Computed values

Calculations on a neutral vacant N site in monoclinic Ti5HfN5 in C2/m, monoclinic (site 2b at 0 0.5 0, N-rich) with DFT-r2SCAN yield an E_f (unrelaxed) of 3.54 eV and a net moment change of 0.3 Bohr magnetons.

Calculations on a (001)-oriented monoclinic Ni2Co3Fe2 surface in C2/m, monoclinic (top layer a half-occupied layer of Co, then Fe) with DFT-r2SCAN yield a surface relaxation Δz of the outer Co atoms (relative to the slab center, outward positive) of -0.22 angstrom.

With DFT-r2SCAN, we obtain for a (111)-oriented cubic GaAgPdMg surface in F-43m, cubic (top layer a half-occupied layer of Ag, then Mg) a WF of 3.82 eV.

Calculations on the (010) surface of orthorhombic MgSe2O5 (magnesium diselenite) in Pbcn, orthorhombic (top layer 2 O, then 2 Se and MgO3, from the bulk band edges) with DFT-r2SCAN yield an IP of 6.57 eV.

With r²SCAN with HSE06 band edges, we obtain for a Mg-on-Sc antisite defect in orthorhombic GaScMgO4 in Imma, orthorhombic (remark: further charges may be stable) an ε(0/-) − E_v of 1.29 eV and an E_c − ε(0/-) of 3.49 eV.

With r²SCAN with HSE06 band edges, we obtain for Zr on Sc's site in Sc2(SeO3)3 in P63/m an ε(+/-) − E_v of 3.96 eV and an E_c − ε(+/-) of 1.76 eV.

With DFT-HSE06, we obtain for a vacant O site in rhombohedral YLa3O6 in R-3, rhombohedral (site 18f at 0.03 0.21 0.41) (remark: further charges may be stable) an ε(2+/+) − E_v of 3.00 eV, an E_c − ε(2+/+) of 2.39 eV, an ε(+/0) − E_v of 4.16 eV and an E_c − ε(+/0) of 1.22 eV.

Calculations on a Mo-on-Sb substitution in triclinic CsSbH2Cl8 in P-1, triclinic with DFT-HSE06 yield an ε(+/0) − E_v of 0.97 eV, an E_c − ε(+/0) of 2.43 eV, an ε(0/-) − E_v of 2.72 eV and an E_c − ε(0/-) of 0.67 eV.

Calculations on a Li-on-Ca substitution in monoclinic CaGe4O9 in C2, monoclinic (in the growth that favours it most) with r²SCAN with HSE06 band edges yield a formation energy ΔE_f with the Fermi level at the center of the bandgap of 1.24 eV.

With DFT-r2SCAN, we obtain for Ge and Si on each other's sites in orthorhombic ordered TiGe1.5Si0.5 in C2221, orthorhombic (charge: 0) a formation energy of a close antisite pair of -0.03 eV.

With DFT-r2SCAN, we obtain for a (100)-oriented orthorhombic AuMgCa surface in Pnma, orthorhombic (top layer Ca, then Mg) a surface energy per unit area of 0.86 J m-2.

With DFT-r2SCAN, we obtain for the (10-1) surface of Mo3S4 in P-1 (ending in 2 S over Mo) a surface energy per unit area of 1.02 J m-2.

With DFT-r2SCAN, we obtain for tetragonal IrGaO4 in I41md, tetragonal a calculated energy gap including spin-orbit interaction of 0.00 eV.

With r²SCAN+rVV10, we obtain for a (100)-oriented monoclinic C6H8ClCuN2 surface in C2/c, monoclinic (top layer H2Cl, then 2 C) a scalar surface stress ½ Tr f (positive if tensile) of 0.4 N/m.

With DFT-r2SCAN, we obtain for a (211)-oriented tetragonal ordered Hf0.5Zr0.5O2 surface in I41md, tetragonal (top layer O, then Zr, O, O and Zr, from the bulk band edges) an E_vac − E_CBM of 2.48 eV.

Calculations on an Al-on-Zr substitution in tetragonal ordered Hf0.75Zr0.25O2 in I-42m, tetragonal (in the growth that favours it most) with r²SCAN with HSE06 band edges yield an E_form at the VBM (q = +1) of 0.65 eV, an E_form at the VBM (q = 0) of 2.42 eV and an E_form at the VBM (q = -1) of 3.39 eV.

Calculations on Li on Zn's site in Ba2ZnMoO6 in Fm-3m (in the growth that favours it most) with r²SCAN with HSE06 band edges yield a formation energy ΔE_f with the Fermi level at the center of the bandgap of -0.09 eV.

Calculations on the Li–vacancy pair moving on the Zn sublattice in ZnSe (zinc monoselenide) (zinc-blende, triply negative) with DFT-r2SCAN (remark: The guest and the vacancy have formal charges of one sign, so they may repel, and be kept together only by the definition; this method missed its lab check) yield a 3D migration barrier of 1.19 eV.

With DFT-r2SCAN, we obtain for a (001)-oriented tetragonal Zn2CaSi2 surface in I4/mmm, tetragonal (top layer a half-occupied layer of Ca, then Si) a scalar surface stress ½ Tr f (positive if tensile) of 3.0 N/m.

Calculations on S migration by the vacancy mechanism in La3YS4 in C2/m (path: the easiest) with r²SCAN on a learned potential's paths yield a migration energy of 2.52 eV.

Calculations on a F-on-Te substitution in monoclinic HfAgKTe2Se in P21/m, monoclinic (site 2e at 0.78 0.25 0.06) with DFT-HSE06 yield an ε(+/0) − E_v of 0.59 eV and an E_c − ε(+/0) of 0.03 eV.

Calculations on Sr on Hf's site next to interstitial F in monoclinic HfO2 in P21/c with DFT-HSE06 (remark: Sr_Hf–F_i(0) can rearrange into a lower defect; the host may rearrange around Sr_Hf–F_i(0); Sr_Hf–F_i(-1) can rearrange into a lower defect; the host may rearrange around Sr_Hf–F_i(-1); Sr_Hf–F_i can rearrange into a lower defect) yield an ε(0/-) − E_v of 0.66 eV and an E_c − ε(0/-) of 5.03 eV.

Calculations on the (110) surface of cubic Mg2Si (dimagnesium silicide) in Fm-3m, cubic (top layer Mg2Si, then Mg2Si, from the bulk band edges) with DFT-HSE06 yield an E_vac − E_CBM of 3.56 eV.

With r²SCAN+U, we obtain for a (001)-oriented orthorhombic Fe4CaO6 surface in Cmcm, orthorhombic (top layer a half-occupied layer of O, then Fe) a surface energy per unit area of 1.17 J m-2.